compound; space group; theory; result
Li2IrGa; F-43m; rev-vdW-DF2; "D(E) averaged from about 0.2 eV below to about 0.2 eV above E_F 0.295 states/eV per atom; ⟨v_F⟩ 8.133 10⁵ m/s"
Sb7GaAs8; Pm; LDA; "theoretical density 6.612 g cm⁻³; average nearest-neighbor distance 2.677 Å; cell parameter a 7.306 Å; cell parameter along the b axis 3.998 Å; unit cell dimension c 13.48 Å; conventional unit-cell parameter β 104.0 °"